Compound	Space group	Functional	Remark	Energy relative to the composition-weighted average of CdS and MgS in their F-43m forms [meV atom⁻¹]
MgCd5S6	Cm	LDA	doubtful: it includes the strain energy of another functional's geometry	1.009